| crystal | symmetry | case | functional | remark | result |
|---|---|---|---|---|---|
| Pd | Fm-3m | bound vacancy–helium pair, He with 12 Pd in its coordination shell, energy to create the vacancy included, uptake from He gas | PBEsol on rescaled r2SCAN geometries | not checked against measurements; run without spin, though r2SCAN would give the crystal moments | solution energy E_sol excluding zero-point energy 2.55 eV; zero-point-corrected dissolution energy (zero-point term from r²SCAN) 2.62 eV |
| reaction AlH3(N(CH3)3)* → AlH2(N(CH3)3)* + H* on Mo(110) precovered with 2.3 acac per nm² | - | 1.75 nm² cell, acac: acetylacetonate | optB88-vdW//rev-vdW-DF2 | the same calculation in rev-vdW-DF2 missed its lab check on clean surfaces' barriers; it may split as it lands; the layer has a lower arrangement that the search missed | forward barrier Ea,fwd, referenced to the adsorbed reactant 0.08 eV |
| amorphous-phase In2O3 | - | In atom (bonded to 5 O at 2.05 to 2.30 Å), pristine, quenched model 5 | LAK on r2SCAN geometries | such values missed their lab check, which had only other elements; a learned potential made the glass | ¹¹⁵In C_Q 255 MHz |
| interstitial O in amorphous InGaZnO4 (cooled at 270 K/ps) | - | at a site where it rests at charge 0 as a peroxide ion, with O bonded to Zn at 2.01 Å, Zn at 2.05 Å, In at 2.34 Å, and O bonded to Zn at 2.06 Å, Ga at 2.14 Å | HSE06 | a learned potential made the glass; not checked against measurements, and a related check on crystals missed; one site in one model; includes a lasting rearrangement of the glass | (0/2-) level relative to the valence band maximum 1.39 eV |